First-principles data

According to r2SCAN, the nickel gallium fluoride NiGaF6 [R-3] has a density of 4.43 g cm⁻³, an E_compound − E_competing phases of 49 meV per atom and a cohesion energy of 3.97 eV per atom.

At the r2SCAN level, TaGe [Pnma] shows a density of 11.88 g cm⁻³, an E_compound − E_competing phases of 216 meV per atom, a cohesion energy of 6.04 eV per atom and a density of states at the Fermi energy of 0.61 per eV per atom.

According to r2SCAN, Li6ZnGa2 [R-3m] has a density of 3.04 g cm⁻³, an E_compound − E_competing phases of 22 meV per atom, a cohesion energy of 2.09 eV per atom and a density of states at the Fermi energy of 0.26 per eV per atom.

At the r2SCAN level, the hafnium lead silicide Hf24PbSi15 [Imm2] shows a density of 11.17 g cm⁻³, an E_compound − E_competing phases of 34 meV per atom, a cohesion energy of 6.41 eV per atom and a density of states at the Fermi energy of 0.61 per eV per atom.

According to r²SCAN+U+rVV10, MnSnO3 [R3c] has a density of 6.28 g cm⁻³ and an E_compound − E_competing phases of 9 meV per atom.

At the r2SCAN level, M'-LuTaO4 [P2/c] shows a density of 9.77 g cm⁻³, an E_compound − E_competing phases of -64 meV per atom and a cohesion energy of 7.47 eV per atom. As measured, LuTaO4 (phase not stated) has a density of 9.75 g/cm³.

At the r2SCAN level, the ruthenium aluminum germanide Ru3Al2Ge [Cmmm] shows a density of 8.96 g cm⁻³, an E_compound − E_competing phases of -12 meV per atom, a cohesion energy of 5.59 eV per atom and a density of states at the Fermi energy of 0.60 per eV per atom.

According to r2SCAN, the yttrium iron phosphide YFe4P2 [P4_2/mnm] has a density of 6.40 g cm⁻³, an E_compound − E_competing phases of 40 meV per atom, a cohesion energy of 4.87 eV per atom and a density of states at the Fermi energy of 0.49 per eV per atom.

According to r2SCAN, the tantalum cobalt carbide Ta4CoC2 [Cmcm] has a density of 14.49 g cm⁻³, an E_compound − E_competing phases of 45 meV per atom, a cohesion energy of 7.95 eV per atom and a density of states at the Fermi energy of 0.52 per eV per atom.

According to r2SCAN, Sc35FeSb18P18 [P3m1] has a density of 4.62 g cm⁻³, an E_compound − E_competing phases of 44 meV per atom, a cohesion energy of 4.84 eV per atom and a density of states at the Fermi energy of 0.29 per eV per atom.

According to r2SCAN, Y2RhGa intermetallic [P2_1/m] has a density of 6.46 g cm⁻³, an E_compound − E_competing phases of 43 meV per atom, a cohesion energy of 4.91 eV per atom and a density of states at the Fermi energy of 0.87 per eV per atom.

At the r²SCAN+rVV10 level, the terbium palladium germanide Tb2PdGe2 [C2/m] shows a density of 9.16 g cm⁻³, an E_compound − E_competing phases of 15 meV per atom and a density of states at the Fermi energy of 0.43 per eV per atom.

According to r²SCAN+rVV10, Cu6Sn5 intermetallic [C2/c] has a density of 8.46 g cm⁻³, an E_compound − E_competing phases of 7 meV per atom, a cohesion energy of 3.84 eV per atom and a density of states at the Fermi energy of 0.30 per eV per atom. Experimentally, Cu6Sn5 (η, P63/mmc) has a density of 8.27 g/cm³.

According to r²SCAN+rVV10, TaBSe [Cmcm] has a density of 10.15 g cm⁻³, an E_compound − E_competing phases of 335 meV per atom, a cohesion energy of 6.33 eV per atom and a density of states at the Fermi energy of 0.35 per eV per atom.

At the HSEsol level, Ca7Ag16BSe16 [Cm] shows a density of 6.07 g cm⁻³ and an E_compound − E_competing phases of 79 meV per atom.

At the r²SCAN+rVV10 level, the lithium barium arsenide Li2BaAs [P4/nmm] shows a density of 3.48 g cm⁻³, an E_compound − E_competing phases of 55 meV per atom, a cohesion energy of 2.97 eV per atom and a density of states at the Fermi energy of 0.23 per eV per atom.

According to r2SCAN, the calcium palladium silicide Ca2Pd2Si [Fdd2] has a density of 5.09 g cm⁻³, an E_compound − E_competing phases of -28 meV per atom, a cohesion energy of 4.24 eV per atom and a density of states at the Fermi energy of 0.24 per eV per atom.

At the r2SCAN level, the lanthanum gallium telluride LaGaTe2 [P2_1/m] shows a density of 6.43 g cm⁻³, an E_compound − E_competing phases of 39 meV per atom and a cohesion energy of 4.08 eV per atom.

According to r²SCAN+rVV10, the manganese titanium telluride Mn2TiTe4 [C2/m] has a density of 6.21 g cm⁻³, an E_compound − E_competing phases of 47 meV per atom, a cohesion energy of 3.76 eV per atom and a density of states at the Fermi energy of 0.35 per eV per atom.

According to r2SCAN, the barium silver scandium oxide Ba2AgScO4 [P4/mmm] has a density of 5.71 g cm⁻³, an E_compound − E_competing phases of -12 meV per atom and a cohesion energy of 5.49 eV per atom.

At the r²SCAN+rVV10 level, the thallium neodymium telluride TlNdTe4 [P4/nbm] shows a density of 7.00 g cm⁻³ and an E_compound − E_competing phases of 13 meV per atom.

At the r2SCAN level, NbPd6Al intermetallic [P4/mmm] shows a density of 10.52 g cm⁻³, an E_compound − E_competing phases of 60 meV per atom, a cohesion energy of 4.82 eV per atom and a density of states at the Fermi energy of 0.39 per eV per atom.

According to r2SCAN, the cadmium tin nitride CdSnN2 [Pmc2_1] has a density of 6.91 g cm⁻³, an E_compound − E_competing phases of 137 meV per atom and a cohesion energy of 3.35 eV per atom.

At the r2SCAN level, the niobium tin boride Nb2SnB [P6_3/mmc] shows a density of 7.97 g cm⁻³, an E_compound − E_competing phases of 27 meV per atom, a cohesion energy of 6.03 eV per atom and a density of states at the Fermi energy of 0.51 per eV per atom.